First-principles data

r2SCAN meta-GGA gives ordered Ta1.5Nb0.5O5 (space group #1) (+3% axial strain in the [100] direction) a computed lowest direct band-gap energy E_dir of 3.531 eV.
HSE06 hybrid DFT predicts that Pb4CdS5 (space group Immm) has a computed lowest direct band-gap energy E_dir of 1.256 eV.
GLLB-SC predicts that ordered PbS0.25Te0.75 (space group #123) (-1% axial strain in the [001] direction) has a computed lowest direct band-gap energy E_dir of 0.707 eV.
r2SCAN meta-GGA predicts that BaAl2ZrO6 (space group #155) (under 3 GPa) has a computed lowest direct band-gap energy E_dir of 3.498 eV.
GLLB-SC gives C6H8B2Te4 (space group #2) (under 2 GPa) a computed lowest direct band-gap energy E_dir of 2.053 eV.
HSE06@PBE predicts that GaAlN2 (space group Cm) (-2.4% biaxial strain in the (001) plane, other dimensions held) has a computed lowest direct band-gap energy E_dir of 4.656 eV.
TPSSh gives CdGaAlSe2TeS (space group P1) a computed lowest direct band-gap energy E_dir of 2.259 eV.
r2SCAN meta-GGA predicts that β-GaS (space group #194) has a computed lowest direct band-gap energy E_dir of 2.292 eV. When GaS (P63/mmc) is measured, the smallest direct gap is 2.83 eV (single crystal, 298 K, E0 reflection peak at zone centre, possibly excitonic, same for both polarizations).
DFT-LDA predicts that Ag2MgGeS2Se2 (space group #42) has a computed lowest direct band-gap energy E_dir of 0.239 eV.
MVS gives Tl6OSe2 (space group #164) a computed lowest direct band-gap energy E_dir of 0.829 eV.
mBJ gives ordered Mg0.5Hg0.5S0.25Se0.75 (space group #160) a computed lowest direct band-gap energy E_dir of 0.970 eV.
HSE06+D3 predicts that C2H5N11O2 (space group P-1) has a computed lowest direct band-gap energy E_dir of 3.373 eV.
DD-RSH-CAM gives Li2CdSTe (space group #156) (under biaxial strain of +1.5% in the (0001) plane) a computed lowest direct band-gap energy E_dir of 2.705 eV.
EV93 predicts that CH4N2Se (space group #26) (applied [100]–[001] shear of +5.4%) has a computed lowest direct band-gap energy E_dir of 3.081 eV.
HSE06+D3(BJ) gives ordered Hf0.6Ti0.4SSe (space group #8) (under biaxial strain of -3% in the (010) plane) a computed lowest direct band-gap energy E_dir of 0.604 eV.
r2SCAN meta-GGA predicts that C6H14O5 (space group C2) (at 3 GPa) has a computed lowest direct band-gap energy E_dir of 6.811 eV.
B3LYP gives YTlSeTe (space group #187) a computed lowest direct band-gap energy E_dir of 3.018 eV.
r2SCAN meta-GGA gives Y3Ga2Al2N7 (space group #160) (in the Sc3Ga2Al2N7 lattice) a computed lowest direct band-gap energy E_dir of 0.871 eV.
r²SCANh gives Ba2TlNbO6 (space group C2/m) a computed lowest direct band-gap energy E_dir of 3.642 eV.
HSE06 hybrid DFT gives GaIn3N4 (space group C2/m) a computed lowest direct band-gap energy E_dir of 1.337 eV.
rVV10 gives CS2 (space group P42/mnm) a computed lowest direct band-gap energy E_dir of 2.665 eV.
HSE06 hybrid DFT gives CsYS2 (space group #194) a computed lowest direct band-gap energy E_dir of 3.820 eV.
TASK predicts that Cu2In4AsPSe4 (space group #21) has a computed lowest direct band-gap energy E_dir of 0.376 eV.
HSE06+D3(BJ) predicts that C12H10Cl2HgN2O4 (space group P-1) has a computed lowest direct band-gap energy E_dir of 3.566 eV.